## In4 S2 Se3 (No. 12)
r2SCAN+rVV10 results
bulk resistivity times mean free path along the axis where the product is largest: 61.8 ×10⁻¹⁶ Ω m²

## BaGe2 (P-3m1)
r2SCAN meta-GGA results
bulk resistivity times mean free path along the axis where the product is largest: 231 ×10⁻¹⁶ Ω m²

## Ga1 Pd8 Ta2 (No. 71)
r2SCAN meta-GGA results
bulk resistivity times mean free path along the axis where the product is largest: 66.7 ×10⁻¹⁶ Ω m²

## ordered YPt2In0.5Ga1.5 (No. 115)
r2SCAN meta-GGA results
bulk resistivity times mean free path along the axis where the product is largest: 22.3 ×10⁻¹⁶ Ω m²

## Hf3 Mn1 Rh2 (No. 123)
r2SCAN meta-GGA results
bulk resistivity times mean free path along the axis where the product is largest: 23.9 ×10⁻¹⁶ Ω m²

## Nb14 Pd1 W1 (No. 65)
r2SCAN meta-GGA results
bulk resistivity times mean free path along the axis where the product is largest: 10.2 ×10⁻¹⁶ Ω m²

## Au2 Th1 (No. 191)
r2SCAN meta-GGA results
bulk resistivity times mean free path along the axis where the product is largest: 15.9 ×10⁻¹⁶ Ω m²

## Au2 Ir1 Zn3 (No. 65)
r2SCAN meta-GGA results
bulk resistivity times mean free path along the axis where the product is largest: 16.1 ×10⁻¹⁶ Ω m²

## Cu2Au4Ga (I4/mmm)
r2SCAN meta-GGA results
bulk resistivity times mean free path along the axis where the product is largest: 12.0 ×10⁻¹⁶ Ω m²

## Ga1 Ti1 V6 (No. 38)
r2SCAN meta-GGA results
bulk resistivity times mean free path along the axis where the product is largest: 20.0 ×10⁻¹⁶ Ω m²

## Ti4PN3 (P63/mmc)
r2SCAN meta-GGA results
bulk resistivity times mean free path along the axis where the product is largest: 22.1 ×10⁻¹⁶ Ω m²

## NbWMo4 (Cmmm)
r2SCAN meta-GGA results
bulk resistivity times mean free path along the axis where the product is largest: 9.17 ×10⁻¹⁶ Ω m²